intermetallic AgMgSn in I4mm, no. 107
functional: r²SCAN+SOC
remark: doubtful
density of states within about 0.2 eV of the Fermi level: 0.319 states/eV per atom
mean Fermi velocity: 11.17 10⁵ m/s

NbSiAs in P4/nmm, no. 129, (110) plane strained biaxially by -3%, remaining dimensions unchanged
functional: DFT (PBEsol)
density of states within about 0.2 eV of the Fermi level: 0.182 states/eV per atom
Drude plasma energy (mean over directions): 2.526 eV
resistivity times mean free path, ρλ (mean over directions): 37.57 10⁻¹⁶ Ω m²
energy relative to the unstrained cell: 42.85 meV/atom
mean in-plane stress, positive in tension: -15.65 GPa

MnSeTe in P3m1, no. 156
functional: hybrid DFT (HSE06)
density of states within about 0.2 eV of the Fermi level: 0.300 states/eV per atom
spin polarisation near the Fermi level: 68.78 %
largest spin moment on one atom: 3.938 μB

Mn2STe in Pmn21, at 1.5 GPa
functional: optB88-vdW
density of states within about 0.2 eV of the Fermi level: 0.607 states/eV per atom
spin polarisation near the Fermi level: -50.10 %
largest spin moment on one atom: 4.288 μB

intermetallic NbCuNi6 in Cmmm, no. 65, (001) plane strained biaxially by -3%, remaining dimensions unchanged
functional: vdW-DF2
density of states within about 0.2 eV of the Fermi level: 0.868 states/eV per atom

Ti2Te3 (titanium telluride) in R-3m, no. 166
functional: PBEsol+SOC
density of states within about 0.2 eV of the Fermi level: 1.049 states/eV per atom
largest spin moment on one atom: 0.700 μB
largest orbital moment on one atom, in size: 0.009 μB

intermetallic MgLa4Zn in P4/mmm, no. 123
functional: BEEF-vdW
density of states within about 0.2 eV of the Fermi level: 1.501 states/eV per atom

Sr2ZrFeO6 (strontium zirconium iron oxide) in Fm-3m, no. 225
functional: LDA+U
density of states within about 0.2 eV of the Fermi level: 0.139 states/eV per atom
spin polarisation near the Fermi level: 99.71 %
largest spin moment on one atom: 3.730 μB

intermetallic ScMgPt2Al in I-4m2, no. 119
functional: r²SCAN+SOC
density of states within about 0.2 eV of the Fermi level: 0.500 states/eV per atom

intermetallic Pt5Al in Cmmm, no. 65
functional: GAM
density of states within about 0.2 eV of the Fermi level: 0.933 states/eV per atom

LaSnN (lanthanum tin nitride) in P4/nmm, no. 129, with the lattice vectors of LaSnO
functional: DFT-LDA
density of states within about 0.2 eV of the Fermi level: 0.838 states/eV per atom

intermetallic Ti2CuSn in P4/mmm, no. 123
functional: LAK
density of states within about 0.2 eV of the Fermi level: 0.954 states/eV per atom
mean Fermi velocity: 3.045 10⁵ m/s